Relaxed structures from a DFT study of SiHI3 adsorbed on Co/Si-terminated CoSi2(110)

They can include metastable forms and reference structures, such as a clean host or a free molecule. Learned potentials proposed many of the starting structures, and made any amorphous part.

A slab (Co30HI3Si61), relaxed in rev-vdW-DF2 with the first 54 atoms held:
95
Lattice="11.3475 0 0 -3.7825 10.6985 0 0 0 27.5" pbc="T T F"
Co 0 0 6
Si 6.935 0.446 6
Si 9.456 1.337 6
Co 5.043 1.783 6
Si 0.63 2.229 6
Si 3.152 3.12 6
Co -1.261 3.566 6
Si 5.674 4.012 6
Si 8.195 4.904 6
Co 3.783 5.349 6
Si -0.63 5.795 6
Si 1.891 6.687 6
Co -2.522 7.132 6
Si 4.413 7.578 6
Si 6.935 8.47 6
Co 2.522 8.915 6
Si -1.891 9.361 6
Si 0.63 10.253 6
Si 1.261 0.446 7.891
Co 8.195 0.892 7.891
Si 3.783 1.337 7.891
Si 6.304 2.229 7.891
Co 1.891 2.675 7.891
Si 8.826 3.12 7.891
Si 0 4.012 7.891
Co 6.935 4.458 7.891
Si 2.522 4.904 7.891
Si 5.043 5.795 7.891
Co 0.63 6.241 7.891
Si 7.565 6.687 7.891
Si -1.261 7.578 7.891
Co 5.674 8.024 7.891
Si 1.261 8.47 7.891
Si 3.782 9.361 7.891
Co -0.63 9.807 7.891
Si 6.304 10.253 7.891
Co 0 0 9.783
Si 6.935 0.446 9.783
Si 9.456 1.337 9.783
Co 5.043 1.783 9.783
Si 0.63 2.229 9.783
Si 3.152 3.12 9.783
Co -1.261 3.566 9.783
Si 5.674 4.012 9.783
Si 8.195 4.904 9.783
Co 3.783 5.349 9.783
Si -0.63 5.795 9.783
Si 1.891 6.687 9.783
Co -2.522 7.132 9.783
Si 4.413 7.578 9.783
Si 6.935 8.47 9.783
Co 2.522 8.915 9.783
Si -1.891 9.361 9.783
Si 0.63 10.253 9.783
Co 1.903 2.673 11.588
Co 0.636 6.238 11.611
Co -0.629 9.82 11.609
Si 1.256 0.451 11.702
Co 8.183 0.892 11.654
Si 3.808 1.337 11.734
Si 6.275 2.203 11.728
Si 8.846 3.107 11.686
Si 0.016 4.009 11.691
Co 6.923 4.455 11.736
Si 2.538 4.914 11.733
Si 5.001 5.799 11.729
Si 7.574 6.707 11.684
Si -1.249 7.589 11.68
Co 5.667 8.014 11.654
Si 1.266 8.475 11.681
Si 3.77 9.357 11.689
Si 6.311 10.255 11.694
Si 8.364 4.958 13.428
Si 6.935 0.431 13.531
Si 9.473 1.342 13.528
Si 3.034 3.074 13.523
Co -1.212 3.554 13.549
Si 5.573 3.98 13.463
Si 1.805 6.712 13.541
Co -2.49 7.167 13.541
Si 4.403 7.598 13.53
Si 6.962 8.48 13.528
Si 0.574 10.176 13.549
Co 0.008 0.01 13.564
Si 0.723 2.245 13.595
Si -0.552 5.827 13.601
Co 2.517 8.915 13.563
Si -1.819 9.407 13.578
Co 5.014 1.785 13.689
Co 3.754 5.329 13.691
I 4.67 1.497 16.328
I 3.3 5.335 16.325
I 7.265 4.588 16.719
Si 5.018 3.785 17.28
H 4.803 3.711 18.752

A slab (Co30HI3Si61), relaxed in rev-vdW-DF2 with the first 54 atoms held:
95
Lattice="11.3475 0 0 -3.7825 10.6985 0 0 0 27.5" pbc="T T F"
Co 0 0 6
Si 6.935 0.446 6
Si 9.456 1.337 6
Co 5.043 1.783 6
Si 0.63 2.229 6
Si 3.152 3.12 6
Co -1.261 3.566 6
Si 5.674 4.012 6
Si 8.195 4.904 6
Co 3.783 5.349 6
Si -0.63 5.795 6
Si 1.891 6.687 6
Co -2.522 7.132 6
Si 4.413 7.578 6
Si 6.935 8.47 6
Co 2.522 8.915 6
Si -1.891 9.361 6
Si 0.63 10.253 6
Si 1.261 0.446 7.891
Co 8.195 0.892 7.891
Si 3.783 1.337 7.891
Si 6.304 2.229 7.891
Co 1.891 2.675 7.891
Si 8.826 3.12 7.891
Si 0 4.012 7.891
Co 6.935 4.458 7.891
Si 2.522 4.904 7.891
Si 5.043 5.795 7.891
Co 0.63 6.241 7.891
Si 7.565 6.687 7.891
Si -1.261 7.578 7.891
Co 5.674 8.024 7.891
Si 1.261 8.47 7.891
Si 3.782 9.361 7.891
Co -0.63 9.807 7.891
Si 6.304 10.253 7.891
Co 0 0 9.783
Si 6.935 0.446 9.783
Si 9.456 1.337 9.783
Co 5.043 1.783 9.783
Si 0.63 2.229 9.783
Si 3.152 3.12 9.783
Co -1.261 3.566 9.783
Si 5.674 4.012 9.783
Si 8.195 4.904 9.783
Co 3.783 5.349 9.783
Si -0.63 5.795 9.783
Si 1.891 6.687 9.783
Co -2.522 7.132 9.783
Si 4.413 7.578 9.783
Si 6.935 8.47 9.783
Co 2.522 8.915 9.783
Si -1.891 9.361 9.783
Si 0.63 10.253 9.783
Co 8.19 0.894 11.61
Co 6.922 4.46 11.587
Co 5.672 8.01 11.609
Si 1.252 0.425 11.683
Si 3.825 1.333 11.729
Si 6.288 2.219 11.733
Co 1.904 2.676 11.737
Si 8.809 3.123 11.691
Si -0.02 4.026 11.686
Si 2.55 4.929 11.728
Si 5.017 5.795 11.734
Co 0.643 6.24 11.653
Si 7.57 6.681 11.702
Si -1.268 7.575 11.694
Si 1.274 8.474 11.689
Si 3.777 9.355 11.681
Co -0.623 9.816 11.655
Si 6.292 10.242 11.68
Si 0.462 2.174 13.427
Si 7.022 0.42 13.54
Si 3.253 3.151 13.464
Co 10.037 3.578 13.549
Si 5.79 4.059 13.523
Si -0.646 5.79 13.528
Si 1.891 6.702 13.531
Si 4.471 7.654 13.549
Si -1.92 9.349 13.526
Si 0.642 10.233 13.53
Co 7.533 10.664 13.54
Si 9.377 1.305 13.601
Si 8.102 4.886 13.595
Co 8.818 7.121 13.564
Si 6.863 8.423 13.578
Co 2.526 8.915 13.563
Co 5.072 1.803 13.691
Co 3.81 5.347 13.69
I 5.535 1.801 16.323
I 4.14 5.63 16.33
I 1.568 2.517 16.72
Si 3.808 3.339 17.281
H 4.026 3.417 18.752

A slab (Co30HI3Si61), relaxed in rev-vdW-DF2 with the first 54 atoms held:
95
Lattice="11.3475 0 0 -3.7825 10.6985 0 0 0 27.5" pbc="T T F"
Co 0 0 6
Si 6.935 0.446 6
Si 9.456 1.337 6
Co 5.043 1.783 6
Si 0.63 2.229 6
Si 3.152 3.12 6
Co -1.261 3.566 6
Si 5.674 4.012 6
Si 8.195 4.904 6
Co 3.783 5.349 6
Si -0.63 5.795 6
Si 1.891 6.687 6
Co -2.522 7.132 6
Si 4.413 7.578 6
Si 6.935 8.47 6
Co 2.522 8.915 6
Si -1.891 9.361 6
Si 0.63 10.253 6
Si 1.261 0.446 7.891
Co 8.195 0.892 7.891
Si 3.783 1.337 7.891
Si 6.304 2.229 7.891
Co 1.891 2.675 7.891
Si 8.826 3.12 7.891
Si 0 4.012 7.891
Co 6.935 4.458 7.891
Si 2.522 4.904 7.891
Si 5.043 5.795 7.891
Co 0.63 6.241 7.891
Si 7.565 6.687 7.891
Si -1.261 7.578 7.891
Co 5.674 8.024 7.891
Si 1.261 8.47 7.891
Si 3.782 9.361 7.891
Co -0.63 9.807 7.891
Si 6.304 10.253 7.891
Co 0 0 9.783
Si 6.935 0.446 9.783
Si 9.456 1.337 9.783
Co 5.043 1.783 9.783
Si 0.63 2.229 9.783
Si 3.152 3.12 9.783
Co -1.261 3.566 9.783
Si 5.674 4.012 9.783
Si 8.195 4.904 9.783
Co 3.783 5.349 9.783
Si -0.63 5.795 9.783
Si 1.891 6.687 9.783
Co -2.522 7.132 9.783
Si 4.413 7.578 9.783
Si 6.935 8.47 9.783
Co 2.522 8.915 9.783
Si -1.891 9.361 9.783
Si 0.63 10.253 9.783
Co 1.9 2.71 11.639
Co 6.899 4.455 11.615
Co 0.656 6.233 11.601
Co -0.655 9.798 11.631
Si 1.263 0.47 11.681
Co 8.209 0.911 11.654
Si 3.784 1.327 11.666
Si 6.282 2.224 11.695
Si 8.823 3.153 11.706
Si -0.019 4.024 11.711
Si 2.556 4.915 11.722
Si 5.011 5.766 11.721
Si 7.588 6.653 11.707
Si -1.242 7.555 11.691
Si 1.26 8.475 11.679
Si 3.765 9.394 11.67
Si 6.309 10.264 11.685
Co 5.672 8.009 11.757
Si 4.259 7.557 13.427
Co 0.032 0.024 13.533
Si 6.91 0.453 13.507
Si 9.502 1.376 13.525
Co -2.437 7.038 13.543
Si 7.082 8.488 13.489
Si 0.582 10.263 13.53
Co 5.014 1.787 13.555
Si 0.651 2.275 13.573
Si 3.102 3.041 13.573
Co -1.279 3.639 13.584
Si 5.707 3.998 13.575
Si 8.075 4.839 13.583
Si -0.461 5.827 13.617
Si 1.801 6.716 13.58
Co 2.489 8.937 13.551
Si -1.847 9.328 13.59
Co 3.757 5.356 13.742
H 2.835 4.402 14.621
Si 4.358 5.871 15.813
I 6.322 7.734 16.105
I 2.634 7.079 17.198
I 5.252 4.077 17.316

A slab (Co30HI3Si61), relaxed in rev-vdW-DF2 with the first 54 atoms held:
95
Lattice="11.3475 0 0 -3.7825 10.6985 0 0 0 27.5" pbc="T T F"
Co 0 0 6
Si 6.935 0.446 6
Si 9.456 1.337 6
Co 5.043 1.783 6
Si 0.63 2.229 6
Si 3.152 3.12 6
Co -1.261 3.566 6
Si 5.674 4.012 6
Si 8.195 4.904 6
Co 3.783 5.349 6
Si -0.63 5.795 6
Si 1.891 6.687 6
Co -2.522 7.132 6
Si 4.413 7.578 6
Si 6.935 8.47 6
Co 2.522 8.915 6
Si -1.891 9.361 6
Si 0.63 10.253 6
Si 1.261 0.446 7.891
Co 8.195 0.892 7.891
Si 3.783 1.337 7.891
Si 6.304 2.229 7.891
Co 1.891 2.675 7.891
Si 8.826 3.12 7.891
Si 0 4.012 7.891
Co 6.935 4.458 7.891
Si 2.522 4.904 7.891
Si 5.043 5.795 7.891
Co 0.63 6.241 7.891
Si 7.565 6.687 7.891
Si -1.261 7.578 7.891
Co 5.674 8.024 7.891
Si 1.261 8.47 7.891
Si 3.782 9.361 7.891
Co -0.63 9.807 7.891
Si 6.304 10.253 7.891
Co 0 0 9.783
Si 6.935 0.446 9.783
Si 9.456 1.337 9.783
Co 5.043 1.783 9.783
Si 0.63 2.229 9.783
Si 3.152 3.12 9.783
Co -1.261 3.566 9.783
Si 5.674 4.012 9.783
Si 8.195 4.904 9.783
Co 3.783 5.349 9.783
Si -0.63 5.795 9.783
Si 1.891 6.687 9.783
Co -2.522 7.132 9.783
Si 4.413 7.578 9.783
Si 6.935 8.47 9.783
Co 2.522 8.915 9.783
Si -1.891 9.361 9.783
Si 0.63 10.253 9.783
Co 8.208 0.895 11.625
Co 1.888 2.669 11.598
Co 0.629 6.229 11.615
Co -0.643 9.815 11.611
Si 1.232 0.437 11.742
Si 3.785 1.34 11.703
Si 6.297 2.207 11.697
Si 8.867 3.119 11.735
Si -0.022 4.001 11.739
Co 6.944 4.447 11.68
Si 2.522 4.894 11.696
Si 5.039 5.796 11.685
Si 7.573 6.69 11.676
Si -1.262 7.579 11.677
Co 5.673 8.04 11.678
Si 1.254 8.47 11.691
Si 3.76 9.375 11.696
Si 6.335 10.277 11.734
Si 9.386 1.311 13.527
Si 0.753 2.27 13.534
Si 5.605 3.983 13.499
Si 8.251 4.936 13.489
Si -0.575 5.845 13.549
Si 4.338 7.559 13.5
Si 6.992 8.472 13.492
Si 6.956 0.457 13.563
Co 5.039 1.757 13.566
Si 3.095 3.081 13.6
Co 3.764 5.339 13.551
Si 1.832 6.68 13.572
Co -2.505 7.139 13.55
Co 2.493 8.933 13.558
Si -1.821 9.362 13.553
Si 0.547 10.222 13.575
Co -0.005 0.042 13.693
Co -1.231 3.532 13.69
I -1.062 3.776 16.357
I -3.495 10.656 16.358
H 8.544 1.012 16.48
Si 9.799 1.457 17.147
I 9.618 1.395 19.584

A slab (Co30HI3Si61), relaxed in rev-vdW-DF2 with the first 54 atoms held:
95
Lattice="11.3475 0 0 -3.7825 10.6985 0 0 0 27.5" pbc="T T F"
Co 0 0 6
Si 6.935 0.446 6
Si 9.456 1.337 6
Co 5.043 1.783 6
Si 0.63 2.229 6
Si 3.152 3.12 6
Co -1.261 3.566 6
Si 5.674 4.012 6
Si 8.195 4.904 6
Co 3.783 5.349 6
Si -0.63 5.795 6
Si 1.891 6.687 6
Co -2.522 7.132 6
Si 4.413 7.578 6
Si 6.935 8.47 6
Co 2.522 8.915 6
Si -1.891 9.361 6
Si 0.63 10.253 6
Si 1.261 0.446 7.891
Co 8.195 0.892 7.891
Si 3.783 1.337 7.891
Si 6.304 2.229 7.891
Co 1.891 2.675 7.891
Si 8.826 3.12 7.891
Si 0 4.012 7.891
Co 6.935 4.458 7.891
Si 2.522 4.904 7.891
Si 5.043 5.795 7.891
Co 0.63 6.241 7.891
Si 7.565 6.687 7.891
Si -1.261 7.578 7.891
Co 5.674 8.024 7.891
Si 1.261 8.47 7.891
Si 3.782 9.361 7.891
Co -0.63 9.807 7.891
Si 6.304 10.253 7.891
Co 0 0 9.783
Si 6.935 0.446 9.783
Si 9.456 1.337 9.783
Co 5.043 1.783 9.783
Si 0.63 2.229 9.783
Si 3.152 3.12 9.783
Co -1.261 3.566 9.783
Si 5.674 4.012 9.783
Si 8.195 4.904 9.783
Co 3.783 5.349 9.783
Si -0.63 5.795 9.783
Si 1.891 6.687 9.783
Co -2.522 7.132 9.783
Si 4.413 7.578 9.783
Si 6.935 8.47 9.783
Co 2.522 8.915 9.783
Si -1.891 9.361 9.783
Si 0.63 10.253 9.783
Co 8.197 0.906 11.609
Co 6.946 4.456 11.588
Co 5.679 8.022 11.611
Si 1.248 0.442 11.688
Si 3.789 1.339 11.693
Si 6.299 2.234 11.702
Co 1.879 2.677 11.655
Si 8.852 3.121 11.735
Si -0.03 3.988 11.728
Si 2.541 4.892 11.685
Si 5.06 5.793 11.691
Co 0.617 6.239 11.736
Si 7.581 6.697 11.733
Si -1.304 7.583 11.729
Si 1.269 8.491 11.683
Si 3.794 9.372 11.68
Co -0.638 9.798 11.654
Si 6.309 10.259 11.681
Si 2.058 6.742 13.427
Si 9.399 1.261 13.548
Si 0.628 2.215 13.53
Si 3.173 3.127 13.526
Si 8.077 4.858 13.523
Co 3.831 5.34 13.548
Si -0.731 5.764 13.463
Si 6.848 8.496 13.541
Co 2.552 8.951 13.541
Si -1.901 9.381 13.531
Si 0.655 10.263 13.528
Co 11.343 0.001 13.562
Si 7.007 0.492 13.578
Co 5.051 1.792 13.564
Si 5.764 4.028 13.594
Si 4.491 7.612 13.601
Co 10.057 3.569 13.69
Co 8.797 7.112 13.692
I 9.712 3.283 16.33
I 8.345 7.12 16.325
I 0.96 6.369 16.727
Si -1.29 5.569 17.285
H -1.507 5.495 18.757
